optB88-vdW predicts that Ba2RuNbO6 (space group P4/mmm) (at 1.5 GPa) has a net spin moment of 0.02 μB per atom. MS2 predicts that a sheet of ScBi2SbTe6 (remark: doubtful) has a conduction band minimum below the vacuum level of 4.59 eV. PET-OMAD-S (machine-learned potential) gives GaGe (space group I-4m2) a ΔHf of 0.09 eV per atom. GFN1-xTB (tight binding) predicts that Ga2InAs3 (space group P3m1) has a lowest ω_opt(Γ) (< 0 if imaginary) of 26.62 1/cm. PET-OMat-S (machine-learned potential) predicts that Ir2RuWO8 (space group Cmmm) (biaxial ε∥ = +0.5%, (010) plane) has a strain energy of 1.018 meV per atom and an avg. in-plane stress (+ = tension) of 2.929 GPa. PET-OMat-S (machine-learned potential) gives FeCoN2 (space group P-4m2) (biaxial ε∥ = +2.4%, (001) plane) a lowest ω_opt(Γ) (< 0 if imaginary) of 128.7 1/cm. SevenNet-0+D3(BJ) (machine-learned potential) gives AlB3N4 (space group Pmm2) a ΔHf of -0.94 eV per atom. DFT (PBEsol) predicts that Sn3CaSe2S2 (space group P4/mmm) (biaxial ε∥ = +1%, (001) plane) has a strain energy of 2.281 meV per atom and an avg. in-plane stress (+ = tension) of 1.435 GPa. DFT (PBE) predicts that TaBiBa2O6 (space group R-3) (uniaxial strain ∥ [1-100]: -1%) (remark: doubtful: the cells may differ in a second way, such as a distortion that only some of them made, so their differences needn't come from the stated change) has a reciprocal of the direction-averaged inverse hole effective mass of 0.432 m_0, a strain energy of -0.579 meV per atom and a uniaxial normal stress (compression negative) of -0.061 GPa. MACE-MPA-0 (machine-learned potential) predicts that InTaCSn (space group P3m1) (at 0.5 GPa) has a mean atomic volume of 20.0 A^3/atom. DFT (PBE) gives a sheet of ordered GaSe0.5S0.5 (-0.5% in-plane biaxial strain) (remark: doubtful) an ionization energy of 6.16 eV. WC predicts that ordered CsTa0.5Nb0.5O3 (space group Pmm2) (biaxial ε∥ = -1.2%, (001) plane) has a calculated bandgap of 1.78 eV.